Q: What does r2SCAN give for aeschynite-type YCrWO6?
A: The modulus of elasticity in shear is 99 GPa and the modulus of elasticity is 251 GPa.

Q: What does r2SCAN+rVV10 give for Sr6Nb2O11 (P1, No. 1)?
A: The modulus of elasticity in shear is 41 GPa and the modulus of elasticity is 107 GPa.

Task: estimate the r2SCAN+rVV10 result for NaGaSnP2 (R3m, No. 160).
Answer: modulus of elasticity in shear 27 GPa and modulus of elasticity 67 GPa

Task: estimate the r2SCAN+rVV10 result for BaAcAgTe3 (Pnma, No. 62).
Answer: modulus of elasticity in shear 17 GPa and modulus of elasticity 44 GPa

Q: What does r2SCAN give for Mo2N3 (P6_3/mcm, No. 193)?
A: The modulus of elasticity in shear is 198 GPa and the modulus of elasticity is 492 GPa.

Q: What does r2SCAN+rVV10 give for indium(III) arsenate (Cmcm, No. 63)?
A: The modulus of elasticity in shear is 45 GPa and the modulus of elasticity is 115 GPa.

Q: What does r2SCAN+rVV10 give for MgCdHfO4 (P4_122, No. 91)?
A: The modulus of elasticity in shear is 51 GPa and the modulus of elasticity is 137 GPa.

Q: What does r2SCAN+rVV10 give for CsZr4N5 (Cmmm, No. 65)?
A: The modulus of elasticity in shear is 75 GPa and the modulus of elasticity is 196 GPa.